C6H12N2Te4 (P-1) by rVV10 -> effective mass of electrons 1.49 mₑ
FrKNaP (P$\bar{3}$m1, no. 164) by r2SCAN -> effective mass of electrons 0.13 mₑ